DFT results

formula & symmetry & method & remark & result \\
\hline
Pt$_{5}$MgAs & P4/mmm, No. 123 & r2SCAN meta-GGA & - & shear modulus μ 78.1 GPa; Young's modulus E 208 GPa; Poisson's ratio σ 0.33; crystal density 16.1 g/cm^3; bulk modulus −V(∂P/∂V) 202 GPa; universal anisotropic index 0.29 \\
Rh2PdZn4 & I4/mmm & r2SCAN meta-GGA & - & interband imaginary permittivity ε″ at 0.5 eV 28; interband imaginary permittivity ε″ at 0.75 eV 28; interband imaginary permittivity ε″ at 1 eV 30; interband imaginary permittivity ε″ at 1.25 eV 28; interband imaginary permittivity ε″ at 1.5 eV 27; interband imaginary permittivity ε″ at 2 eV 20 \\
YSc2Ni & Pnma & r2SCAN meta-GGA & - & enthalpy of formation -0.23 eV per atom \\
Ba2ScAlTe5 & Cmc21 & r2SCAN+rVV10 & - & average net Bader charge per Ba atom 1.41 e; average net Bader charge per Sc atom 1.71 e; average net Bader charge per Al atom 1.97 e; average net Bader charge per Te atom -1.30 e \\
Pu$_{2}$AgF$_{8}$ & P$\bar{1}$, No. 2 & r2SCAN+U & - & Pu atomic magnetic moment μ(Pu) 3.99 Bohr magnetons \\
yttrium sulfide fluoride & R$\bar{3}$m, No. 166 & r2SCAN with spin–orbit coupling & - & valence-band spin splitting Δ$_{v}$ 0.00 meV; valence-band spin-splitting strength α$_{v}$ 0.00 eV Å; spin splitting Δ$_{CB}$ 0.00 meV; spin-splitting coefficient α$_{CB}$ 0.00 eV Å \\
CsDy2Cu3S5 & Cmcm & HSE06 hybrid DFT & 4f levels left out & computed direct band gap 2.43 eV \\
CrPt2Cu & I4/mmm & r2SCAN meta-GGA & - & DOS at the Fermi level 0.38 per eV per atom \\
MnTlRbCl$_{4}$ & P2$_{1}$/m, No. 11 & r2SCAN+U+rVV10 shifted to the HSE06 gap & - & direct-transition absorption onset at α = 1 × 10⁴ cm⁻¹ 5.12 eV; computed absorption onset energy minus bandgap 0.05 eV; direct-transition absorption onset at α = 10 × 10⁴ cm⁻¹ 5.31 eV; direct optical absorption coefficient α at λ = 589 nm 0.00 per μm; ideal PCE at 0.5 μm absorber thickness (direct transitions only) 0.0 % \\
Ni$_{2}$SeS & Cmm2, No. 35 & r2SCAN meta-GGA & - & 3d-projected electron count per Ni site in the occupied bands 8.7; E$_{F}$-referenced center of mass of the occupied Ni 3d partial DOS -2.28 eV; 4p-projected electron count per Se site in the occupied bands 4.5; E$_{F}$-referenced center of mass of the occupied Se 4p partial DOS -4.12 eV; 3p-projected electron count per S site in the occupied bands 4.6; E$_{F}$-referenced center of mass of the occupied S 3p partial DOS -4.82 eV \\
Cr$_{2}$MnK$_{2}$Se$_{6}$ & C2/m, No. 12 & r2SCAN+rVV10 & - & shortest Mn–Se bond length 2.50 Å; shortest Cr–Se bond length 2.54 Å; shortest K–Se bond length 3.23 Å \\
Cs$_{2}$Co(SO$_{4}$)$_{2}$·6H$_{2}$O & P2$_{1}$/c, No. 14 & r2SCAN+U & - & Co atomic magnetic moment μ(Co) 2.65 Bohr magnetons \\